PET-OMat-S+D3(BJ) (machine-learned potential) predicts that ordered WS1.5Te0.5 (space group #10) (remark: without LO-TO splitting) has a highest-frequency Γ mode without LO–TO splitting of 422 1/cm. r2SCAN+SOC gives Hf2TiRh2NiAl3 (space group Amm2) an electronic density of states near the Fermi level (within about 0.4 eV) of 0.454 states/eV per atom. r2SCAN+D3(BJ)+SOC gives Ga2LaSi2 (space group #164) an electronic density of states near the Fermi level (within about 0.4 eV) of 0.333 states/eV per atom. HSE06 gives the (100) surface of ZrNbN (space group P4/nmm) (6.6 Å film) (remark: doubtful: it includes the strain energy of another functional's geometry) a specific surface energy of 2.50 J/m².